Simulation summary

With r²SCAN, we obtain for Pt7Ge (#107) a net spin moment of 0.00 μB/atom.

With r²SCAN, we obtain for AcCo2Al9 (#191) a net spin moment of 0.00 μB/atom.